Computed values

Q: What does HSE06 give for O at the P position adjacent to Si at the In position in zinc blende indium phosphide (space group F4̄3m) (charge +1, spin 1/2, about Cs symmetry, nucleus: In with 1 O at 2.27 Å and 3 P at 2.55 to 2.65 Å, 4.02 Å from the atom with the most spin) (remark: this charge is never the stable one; the isotropic part lacks core polarization)?
A: The principal ¹¹⁵In hyperfine value (smallest in size) is 127 MHz, the principal ¹¹⁵In hyperfine value (middle in size) is 129 MHz and the principal ¹¹⁵In hyperfine value (largest in size) is 163 MHz.

Q: What does HSE06 give for Ag on In's site in bixbyite In2O3 (space group Ia-3) (charge -1, spin 1/2, on the In site with 6 O at a mean 2.19 Å, about C2 symmetry, nucleus: In with 6 O at 2.13 to 2.25 Å, 3.43 Å from the atom with the most spin, mean of 2 alike) (remark: the isotropic part lacks core polarization)?
A: The principal ¹¹⁵In hyperfine value (smallest in size) is -19.6 MHz, the principal ¹¹⁵In hyperfine value (middle in size) is -20.3 MHz and the principal ¹¹⁵In hyperfine value (largest in size) is -20.6 MHz.

Q: What does HSE06 give for In on a lattice site adjacent to S on a lattice site in diamond cubic silicon (charge 0, spin 1/2, about C3v symmetry, nucleus: In with 3 Si at 2.52 Å and 1 S at 2.69 Å, part of the defect, 3.99 Å from the atom with the most spin) (remark: probably depends on the cell's size; the isotropic part lacks core polarization)?
A: The principal ¹¹⁵In hyperfine value (smallest in size) is 8.50 MHz, the principal ¹¹⁵In hyperfine value (middle in size) is 8.50 MHz and the principal ¹¹⁵In hyperfine value (largest in size) is 25.4 MHz.

Q: What does HSE06 give for Ca at the Ga position adjacent to In at the Ga position in monoclinic gallium oxide (charge +1, spin 1, on the Ga site with 6 O at a mean 2.00 Å and the Ga site with 6 O at a mean 2.00 Å, about C1 symmetry, nucleus: In with 6 O at 2.07 to 2.22 Å, part of the defect, 3.76 Å from the atom with the most spin) (remark: the isotropic part lacks core polarization)?
A: The principal ¹¹⁵In hyperfine value (smallest in size) is -1.20 MHz, the principal ¹¹⁵In hyperfine value (middle in size) is -1.78 MHz and the principal ¹¹⁵In hyperfine value (largest in size) is -1.93 MHz.